DFT results

compound & space group & system & method & remark & result \\
\hline
tungsten disilicide (WSi₂) & I4/mmm & S bound to the Si vacancy, S adjacent to 5 W and 9 Si, including the cost of creating the vacancy, H₂S as S source with H₂ as by-product, elemental reservoir for the removed Si & r2SCAN meta-GGA & not checked against measurements; vacancy energies converge slowly with the cell's size in this crystal & dissolution energy neglecting zero-point vibrations 2.30 eV; ZPE-corrected solution energy 2.22 eV \\
Ti₂AlC & P6₃/mmc & Fᵢ, F incorporated from HF with loss of H₂, at its preferred site coordinated to 3 Al and 2 Ti & r2SCAN meta-GGA & not checked against measurements & dissolution energy neglecting zero-point vibrations -0.39 eV; ZPE-corrected solution energy -0.47 eV \\
Ti2N & P42/mnm & In on Ti's site, rich limits set by the pure elements or spontaneous vacancies, ignoring other compounds & RPBE on r2SCAN geometries & not checked against measurements & heat of solution of bulk indium at the Ti-rich limit 3.86 eV; heat of solution of bulk indium at the N-rich limit 2.09 eV \\
titanium monosilicide (TiSi) & Pnma & Ir_Si & r2SCAN meta-GGA & not checked against measurements & heat of solution of iridium (references: bulk Ir and bulk Si) 0.69 eV \\
interstitial Sc in 42% H a-SiC:H & - & q = +1, EF = Eg/2 above the VBM, average of the lowest-energy sites of all cells & DD-PBE0 on r2SCAN geometries & not checked against measurements; the glass is a bond-switching model; the glass settled further in some cells & solution energy relative to a free Sc atom -3.10 eV \\
hafnium nitride (HfN) & Fm3̄m & Cl bound to the Hf vacancy, 6 N and 4 Hf around the Cl atom, energy to form the vacancy counted, Cl₂ gas as the Cl source, removed Hf placed in a pure Hf reservoir & RPBE on rescaled r2SCAN geometries & not checked against measurements & dissolution energy neglecting zero-point vibrations 4.94 eV; ZPE-corrected solution energy (ZPE from r2SCAN) 4.98 eV \\
interstitial In in amorphous Ru₄₆W₂₈N₂₆ & - & relaxation started from the biggest holes in the network, averaged over sites & r2SCAN meta-GGA & not checked against measurements; a learned potential made the glass; an estimate, as the glass settled further at some sites & formation energy in the In-rich limit (bulk In reference) 0.78 eV \\
tantalum disilicide (TaSi₂) & P6₂22 & Fe_Si, chemical-potential range limited by precipitation of the pure elements or by vacancies forming spontaneously, without other compounds as competing phases & RPBE on r2SCAN geometries & not checked against measurements & heat of solution of bulk iron at the Ta-rich limit 0.36 eV; heat of solution of bulk iron at the Si-rich limit 1.02 eV \\
nickel monosilicide (NiSi) & Pnma & Os_Ni, chemical-potential range limited by precipitation of the pure elements or by vacancies forming spontaneously, without other compounds as competing phases & r2SCAN meta-GGA & not checked against measurements & heat of solution of bulk osmium at the Ni-rich limit 0.33 eV; heat of solution of bulk osmium at the Si-rich limit -0.61 eV \\
Nb4N3 & I4/mmm & F trapped at a vacancy of N, the lowest of the inequivalent N sites, F next to 6 Nb, including the vacancy's formation, F taken from F2 gas, removed N referred to the pure element & PBEsol on rescaled r2SCAN geometries & not checked against measurements & dissolution energy neglecting zero-point vibrations 0.62 eV; ZPE-corrected solution energy (ZPE from r2SCAN) 0.64 eV \\
tantalum nitride (TaN) & P6̄2m & Ca_Ta, lowest-energy inequivalent site & RPBE on r2SCAN geometries & not checked against measurements; may not be converged with the cell's size & heat of solution of calcium (references: bulk Ca and bulk Ta) 0.56 eV \\
interstitial Co in amorphous Ta₃N₅ & - & q = +1, EF = Eg/2 above the VBM, average of the lowest-energy sites of all cells & DD-PBE0 on r2SCAN geometries & not checked against measurements; a learned potential made the glass; the glass settled further in some cells & solution energy relative to a free Co atom -4.80 eV \\
interstitial Co in Si-rich a-SiN:H (13 at.% H) & - & q = +2, EF = Eg/2 above the VBM, average of the lowest-energy sites of all cells & r2SCAN meta-GGA & not checked against measurements; the glass is a bond-switching model; charge or spin leaves the guest in some cells; the glass settled further in some cells & formation energy in the Co-rich limit (bulk Co reference) 3.16 eV; solution energy relative to a free Co atom -1.46 eV \\
tungsten mononitride (WN) & Pm3̄m & Fe_N & PBEsol on r2SCAN geometries & not checked against measurements & solution energy of Fe relative to bulk Fe and N₂ 2.66 eV \\
titanium silicon carbide (Ti₃SiC₂) & P6₃/mmc & Zn_C & optB86b-vdW on r2SCAN geometries & not checked against measurements & solution energy of Zn relative to bulk Zn and diamond 4.83 eV \\
interstitial Y in amorphous TiO₂ & - & q = +3, EF = Eg/2 above the VBM, average of the lowest-energy sites of all cells & DD-PBE0 on r2SCAN geometries & not checked against measurements; a learned potential made the glass; the glass settled further in some cells & solution energy relative to a free Y atom -13.44 eV \\